DFT results

[HISS+SOC] TaNb2 (No. 139), (001)-oriented surface, 9.8 Å thick film: calculated Eg = 0.00 eV
[r²SCAN] RbKHgTe (No. 216), substitutional Na on the K site (NaK), substituted fraction x = 1/8: unit-cell edge length a = 8.434 angstrom, ⟨d⟩ from the doped site to its 8 NNs = 3.535 angstrom, relative change in volume per atom = -1.194 %
[LAK] Ta3NbCr8 (No. 115): mean density of states in a window of roughly ±0.4 eV centred on EF = 0.892 states/eV per atom
[GGA-PBEsol] MnAu12Ag3 (No. 123), neutral Ag vacancy (VAg) (site 1 of 2), 32-atom simulation cell, with respect to the elemental phases: formation enthalpy = 0.74 eV